Computed values

| crystal | case | method | remark | total energy of the corresponding bulk phase relative to the bulk m-phase (P21/c) [meV per cation] |
|---|---|---|---|---|
| substrate-free film comprising 5 (111) cation planes of the cubic HfO2 crystal (P-43m) | with 1 HF taken up on each face per 44 Å² cell | one-shot HSE06 on r²SCAN+rVV10 orbitals and geometries | not checked against measurements | 184.8 |
| free-standing (101) slab of polar orthorhombic (Pca21) ZrO2 with 10 cation layers | polar axis c, bare, faces named by its polarization as cut | r²SCAN+rVV10 | not checked against measurements | 34.8 |